Simulation summary

cassiterite (O2Sn), Cr dopant on a Sn site, charge -1, spin 3/2, about D2h symmetry, nucleus: Sn with 6 O at 2.04 to 2.09 Å, 3.15 Å from the atom with the most spin, mean of 2 alike | DD-PBE0 on HSE06 geometries (remark: the isotropic part lacks core polarization) | isotropic ¹¹⁹Sn hyperfine coupling constant A_iso -109 MHz | anisotropic ¹¹⁹Sn hyperfine coupling constant b (A∥ = a + 2b) -2.08 MHz